Computed values

We ran r2SCAN on Yb_Ba in BaCrS₃ [P6₃/mmc] (16.7% Yb) (remark: 4f moments left out) and found that its average DOS within approximately ±0.4 eV of the Fermi level is 0.513 states/eV per atom, its spin polarization near the Fermi level is 69.26 %, its net spin magnetisation per cell is 13.05 μB and its largest local spin magnetic moment μ_spin is 2.682 μB.
When neutral Nb_Zr in ZrNbB₂ [Amm2] (28-atom cell, from the pure elements) is calculated with HSE06 (remark: doubtful: it includes the strain energy of another functional's geometry), the formation enthalpy is -0.16 eV.
When La6GaSb2 [P-62m] is calculated with r2SCAN, the unit-cell parameter a is 8.644 Å, the c is 4.485 Å, the D_calc is 6.561 g/cm^3, the average nearest-neighbor distance is 3.246 Å and the min. internuclear distance is 3.084 Å.
When neutral Brᵢ in KAs₄O₆Br [P6/mmm] (36-atom cell, from the pure elements) is calculated with HSE06, the formation enthalpy is 1.70 eV.
When neutral Vac_Ni (next to 8 Ni and 2 Si) in YNi₁₁Si [C2/m] (26-atom cell) is calculated with SOGGA, the average DOS within approximately ±0.4 eV of the Fermi level is 1.569 states/eV per atom, the spin polarization near the Fermi level is -16.03 %, the net spin magnetisation per cell is 3.007 μB and the largest local spin magnetic moment μ_spin is 0.226 μB.
We ran vdW-DF3-opt2 on Cl_O (next to 4 Ca) in Ca₂Ru₂O₇ [I4₁/amd] (1 in 28) and found that its average DOS within approximately ±0.4 eV of the Fermi level is 0.551 states/eV per atom.
When the (100) surface of AlSnS₂ [I4/mcm] (15.6 Å film) is calculated with r2SCAN+SOC, the average DOS within approximately ±0.2 eV of the Fermi level is 0.149 states/eV per atom.
When scandium bromide (ScBr₃) [R-3] is calculated with r2SCAN+D3(BJ), the calculated electronic band gap is 3.31 eV. In experiments on ScBr3 (R-3), the optical gap is 3.5 eV (p to d band edge, approximate, optical absorption).
We ran HISS on a (100) thin film of Ba₂SrS₃ (about 11 Å thick ({110} on the underlying cubic axes), with Pb for the outermost Ba) and found that its E_vac − E_CBM is 3.51 eV.
When the (100) surface of Ag5Se2S [Imm2] (6.6 Å film) is calculated with LDA, the average DOS within approximately ±0.2 eV of the Fermi level is 0.428 states/eV per atom.
We ran PET-OMat-S (machine-learned potential) on neutral Si_Ge (site 3 of 5) in Sn₂Ge₅Si [Pmm2] (32-atom cell, from the pure elements) and found that its formation enthalpy is 0.15 eV.
When the (110) surface of V₂Se₃ [P-1] (8.0 Å film) is calculated with r2SCAN (remark: not the ground state; doubtful), the surface energy is 0.68 J/m².
When the (11-20) surface of CsYSnCl6 [P312] (10.8 Å film) is calculated with MGGAC, the ionization energy is 6.74 eV.
We ran SOGGA on Zr3Au3Cu2 [P-62m] (remark: doubtful: it includes the strain energy of another functional's geometry) and found that its formation enthalpy is -0.39 eV atom⁻¹.
We ran HSE06 on neutral Mg_Hg (site 2 of 2) in MgCdHgTe₃ [P-4m2] (24-atom cell) and found that its calculated width of the largest electronic gap close to EF is 1.666 eV and its calculated gap between the highest occupied and lowest unoccupied levels is 1.666 eV.
When neutral Vac_Pd (site 5 of 5) in Mg₃Pd₁₂Al [P4/mmm] (32-atom cell) is calculated with r2SCAN, the mean outward displacement of first-shell atoms from the defect site is -0.074 Å and the largest displacement magnitude among host-lattice atoms is 0.358 Å.
We ran vdW-DF2 on VSeSH [Pm] and found that its average volume per atom is 16.0 Å^3/atom.
We ran HSE06 on MgCd₃S₃Se [P3m1] and found that its calculated electronic band gap is 2.01 eV.
When the (11-20) surface of BaAuGa₂ [R-3m] (6.6 Å film) is calculated with r2SCAN, the surface energy is 0.65 J/m².
We ran LDA on Sc2GeS [R-3m] and found that its average DOS within approximately ±0.4 eV of the Fermi level is 0.321 states/eV per atom.
When Ga_Sn (site 1 of 4) in Mg₃Sn₅O₈ [P4mm] (1 in 10) is calculated with rVV10, the net spin magnetisation per cell is 1 μB and the largest local spin magnetic moment μ_spin is 0.116 μB.
We ran r2SCAN on Bi_Nb (site 1 of 3) in Nb₆CN₅ [P-6m2] (1 in 24) and found that its substitutional energy is 6.74 eV.
We ran PBEsol on a (110) thin film of SrFeN₂ (about 9 Å thick (on the ordered crystal's own axes), with P for the outermost N) and found that its average nearest-neighbor distance is 1.983 Å, its vertical height h between the lowest and highest atoms is 8.936 Å and its distance from a substituted site to the nearest host atom in the film is 2.071 Å.
We ran r2SCAN on the (11-20) surface of CaAu3Zn3 [P63/m] (8.3 Å film) and found that its calculated electronic band gap is 0.00 eV.
When In substituting for Pd (site 2 of 2) in D022 VPd3 [I4/mmm] (1 in 24) is calculated with r2SCAN (remark: doubtful), the net spin magnetisation per cell is 11.67 μB.
When Pt substituting for In in delafossite AgInO2 [R-3m] (1 in 7) is calculated with r2SCAN, the substitutional energy is 3.83 eV.
When neutral In_Ba in Ba₂Pd₃In [R-3m] (24-atom cell) is calculated with HSE06, the average DOS within approximately ±0.4 eV of the Fermi level is 0.388 states/eV per atom.
When the (10-10) surface of EuHgPb [P6₃mc] (12.9 Å film) is calculated with r2SCAN, the net magnetization is 2.39 μB/atom.
When the (110) surface of Pt₂Pd₃Cu [P4/mmm] (3.9 Å film) is calculated with r2SCAN+SOC, the vacuum work function is 5.26 eV.
When Cl substituting for B in AlB2-type YB2 [P6/mmm] (1 in 16) is calculated with SCAN, the average DOS within approximately ±0.4 eV of the Fermi level is 0.265 states/eV per atom.
When the (11-20) surface of Sc₃HfSn₂C₂ [P3m1] (6.7 Å film) is calculated with HSE06, the calculated electronic band gap is 0.00 eV.
When neutral Liᵢ in KBaVF₆ [P3m1] (27-atom cell, from the pure elements) is calculated with PBEsol, the formation enthalpy is -1.25 eV.